Computed values

We ran r²SCAN on hexagonal Mg3Ag in No. 194 and found that its net spin moment is 0.00 Bohr magnetons per atom. When orthorhombic barium tetraborate in No. 31 is calculated with HSE06, the net spin moment is 0.00 Bohr magnetons per atom. We ran r2SCAN's bands fitted to HSE06's (with spin-orbit coupling) on orthorhombic ordered Mg0.5Hg0.5Se in No. 31 (temperature: 600, bands: hse06, carriers: electrons, doping: 19) and found that its input bandgap (HSE06+SOC) is 1.31 eV. We ran r2SCAN+rVV10 with independent particles and HSE06's gap, at long wavelengths on tetragonal CuMnInSe3 in No. 81 and found that its static birefringence Δn (IPA) is 0.054 and its static refractive index in the independent-particle approximation is 2.74. We ran r²SCAN on melilite-type Ca2BeSi2O7(101) surface and found that its ionization potential (IP) is 6.11 eV. When tetragonal CoIn8 in No. 125 is calculated with r²SCAN (remark: the magnetic order is undecided), the maximum local magnetic moment is 1.09 μ_B, the magnetic polarization J is 0.05 T, the absolute value of the spin polarization at EF is 11 % and the lowest energy among non-FM spin configurations, referenced to FM is 1 meV per magnetic atom. We ran r²SCAN on the (100) surface of Sc3As2 in Pnma and found that its electron work function is 3.46 eV. When monoclinic Li2ZnSnS4 in No. 7 is calculated with Boltzmann equation in r2SCAN, the wave-like tunneling fraction of the lattice thermal conductivity at 300 K from the Boltzmann transport equation with r2SCAN is 1.62 %, the κL,max/κL,min at 300 K (r2SCAN, BTE) is 1.28, the minimum over directions of the lattice thermal conductivity κl at 300 K from r2SCAN Boltzmann transport is 6.91 W m⁻¹ K⁻¹, the mean relative phonon linewidth at 300 K (r2SCAN) is 1.2 % and the orientation-averaged phonon thermal conductivity at 300 K from r²SCAN Boltzmann transport calculations is 7.81 W m⁻¹ K⁻¹. We ran r2SCANh on monoclinic calcium pyroniobate and found that its computed minimum direct band gap is 4.46 eV, its computed band gap in the presence of spin-orbit coupling is 4.46 eV, its crystallographic density Dx is 4.51 g/cm^3 and its formation energy with respect to competing phases is -20 meV per atom. Experiment gives Ca2Nb2O7 (P21) a density of 4.39 g/cm³. Experiment gives Ca2Nb2O7 (phase not stated) a band gap of 4.3 eV (powder). When tetragonal Ba4SnSb(112) surface in No. 141 is calculated with r²SCAN, the electron work function is 1.65 eV. We ran r²SCAN on NaGd2Se3 in Immm and found that its crystallographic density Dx is 6.33 g/cm^3, its formation energy with respect to competing phases is 11 meV per atom, its cohesive energy per atom is 4.76 eV atom⁻¹ and its electronic density of states at the Fermi level N(EF) is 0.36 per eV per atom. We ran r²SCAN on orthorhombic Sc2Hg3In3 in No. 47 and found that its crystallographic density Dx is 9.83 g/cm^3, its formation energy with respect to competing phases is 4 meV per atom, its cohesive energy per atom is 2.43 eV atom⁻¹ and its electronic density of states at the Fermi level N(EF) is 0.52 per eV per atom. When tetragonal AgPN2 in No. 122 is calculated with r²SCAN, the net spin moment is 0.00 Bohr magnetons per atom. We ran r2SCAN+rVV10 on orthorhombic ordered GaSe0.5S0.5 in No. 62 and found that its cell volume per atom is 23.2 A^3/atom. We ran r²SCAN on orthorhombic NaZn2Al4 in No. 65 and found that its ωp,mid/ωp,max (principal values) is 0.88, its integrated solar absorptance A_sol of an optically flat surface is 26 %, its luminous transmittance in daylight (10 nm film) is 9 %, its negative of the ratio of the real to the imaginary part of the permittivity at 633 nm is 0.12, its reflectivity at 633 nm is 70 % and its reflectance contrast between polarisations at 633 nm is 9 points. We ran r²SCAN on tetragonal MgGa2SiN4 in No. 121 and found that its aa component of the lattice thermal conductivity tensor at 300 K (BTE with r2SCAN force constants) is 88.99 W m⁻¹ K⁻¹, its lattice thermal conductivity along the b axis at 300 K (BTE, r2SCAN) is 88.99 W m⁻¹ K⁻¹, its lattice contribution to the c-axis thermal conductivity at 300 K from Boltzmann transport theory at the r2SCAN level is 80.96 W m⁻¹ K⁻¹, its phonon mean free path at which the normalized cumulative κL reaches 0.5 (BTE with r2SCAN, T = 300 K) is 296.4 nm, its direction-averaged phonon thermal conductivity of the isotopically pure crystal at 300 K from the Boltzmann transport equation with r2SCAN is 92.23 W m⁻¹ K⁻¹ and its 4-phonon to total scattering rate ratio for heat-carrying modes (phonon BTE, r2SCAN, 300 K) is 2.0 %. When cubic RuAuBe2(331) surface in No. 225 is calculated with r2SCAN+rVV10, the surface energy per unit area is 2.77 J m⁻². When orthorhombic Sr2Pt3 in No. 64 is calculated with the Boltzmann equation for a metal (on r2SCAN's electron-phonon coupling, with PBEsol's spin-orbit correction), the r2SCAN electron mean free path at 300 K, including any spin-orbit correction is 13.8 nm, the intrinsic (phonon-limited) resistivity ρe-ph at T = 300 K (r²SCAN plus SOC correction, if any) is 24.01 μΩ cm, the electrical resistivity of a square nanowire 8 nm wide at 300 K (r2SCAN, with any SOC correction) is 28.4 μΩ cm, the r2SCAN Drude scattering time τ of electrons at 300 K, including any SOC correction is 24.3 fs, the ρ_max/ρ_min over crystal directions is 3.56 and the lowest principal resistivity ρ_min at 300 K (phonon scattering only) is 14.43 μΩ cm. We ran r²SCAN on trigonal BaAl2Ti2O8 in No. 147 and found that its shear modulus is 29 GPa and its E-modulus is 77 GPa. We ran r²SCAN on orthorhombic ScHf3 in No. 63 and found that its ωln is 13.6 meV and its λ⟨ω²⟩ (r2SCAN) is 82 meV². We ran r2SCAN+U on hexagonal Na5Co3F12 in No. 189 and found that its cell volume per atom is 11.9 A^3/atom. When Sr2Sb2O7 in Imma is calculated with r²SCAN, the cell volume per atom is 13.6 A^3/atom. We ran Boltzmann equation in r2SCAN on tetragonal GdTb(PO4)2 in No. 119 and found that its wave-like tunneling fraction of the lattice thermal conductivity at 300 K from the Boltzmann transport equation with r2SCAN is 2.24 % and its average frequency-normalised phonon linewidth at 300 K (Boltzmann transport, r2SCAN) is 1.06 %. When Ruddlesden–Popper Ba3Zr2O7 is calculated with QSGW, the Eg^dir (QSGW) is 6.73 eV.